Simulation summary

MoF6 on the Mo/Si-terminated (110) surface of tetragonal MoSi2
functional: r2SCAN+rVV10//rev-vdW-DF2
remark: the same calculation in rev-vdW-DF2 missed its lab check on binding energies
adsorption Gibbs free energy ΔG_ads(T, p) at T = 200 °C and p = 10 Pa, harmonic approximation: -1.41 eV
adsorption Gibbs free energy ΔG_ads(T, p) at T = 300 °C and p = 10 Pa, harmonic approximation: -1.18 eV
adsorption Gibbs free energy ΔG_ads(T, p) at T = 400 °C and p = 10 Pa, harmonic approximation: -0.95 eV

MoOBr4 adsorbate on Mo(110)
functional: rev-vdW-DF2
remark: this method missed its lab check on binding energies; some starts fell apart, so it may be short-lived
adsorption Gibbs free energy ΔG_ads(T, p) at T = 200 °C and p = 10 Pa, harmonic approximation: -5.13 eV
adsorption Gibbs free energy ΔG_ads(T, p) at T = 300 °C and p = 10 Pa, harmonic approximation: -4.85 eV
adsorption Gibbs free energy ΔG_ads(T, p) at T = 400 °C and p = 10 Pa, harmonic approximation: -4.57 eV

PH3 adsorbate on Ru(0001)
functional: RPBE//rev-vdW-DF2
remark: the same calculation in rev-vdW-DF2 missed its lab check on binding energies; some starts fell apart, so it may be short-lived
adsorption Gibbs free energy ΔG_ads(T, p) at T = 200 °C and p = 10 Pa, harmonic approximation: 0.07 eV
adsorption Gibbs free energy ΔG_ads(T, p) at T = 300 °C and p = 10 Pa, harmonic approximation: 0.29 eV
adsorption Gibbs free energy ΔG_ads(T, p) at T = 400 °C and p = 10 Pa, harmonic approximation: 0.51 eV